Calculated properties

EuAu2F8 (I422)
functional: r2SCAN
maximum local magnetic moment: 6.26 μ_B
μ0M: 0.47 T
abs((N_↑ − N_↓)/(N_↑ + N_↓)) at EF: 100 %
energy of the lowest non-ferromagnetic order relative to the ferromagnetic state: 29 meV per magnetic atom

ilmenite nickel titanate (R-3, no. 148)
functional: r2SCAN+U
ρ: 5.07 g/cm³
formation energy with respect to competing phases: -8 meV atom⁻¹
experiment: density = 5 g/cm³ (hexagonal, 298 K)

Cs₂ZrCl₄F₂ (C2/m, no. 12)
functional: HSE06
computed Eg (direct): 5.13 eV

cesium tungsten molybdenum chloride (CsWMoCl₇) (P2₁, no. 4)
functional: r2SCAN+U+rVV10
total magnetic moment per atom: 0.00 Bohr magnetons per atom

Cr₂CBr₂ (P-3m1, no. 164)
functional: r2SCAN+rVV10
E_form: -0.51 eV atom⁻¹

BiGe3Te2 (R-3m)
functional: HSE06
computed VBM–CBM gap: 0.00 eV

thiogallate-type cadmium thioaluminate
functional: HSE06
E_form: -1.12 eV atom⁻¹

RbAuSeS (Pmc2₁, no. 26)
functional: r2SCAN+rVV10
total magnetic moment per atom: 0.00 Bohr magnetons per atom